Computed values

aqueous [Ce(C6H6NO6)(H2O)5], distorted capped square antiprismatic, doublet, ligand bound by 1 amine N and 3 carboxyl O; ligand, in any protonation state: nitrilotriacetate by ωB97M-V/SMD//B3LYP-D4 with no outer waters → partial charge on Ce from IAO population analysis 1.37 e, intrinsic atomic orbital charge on the nitrilotriacetate ligand -2.06 e, average IAO charge per water ligand 0.14 e, IAO charge on the most positive H 0.425 e, Ce spin population 1.01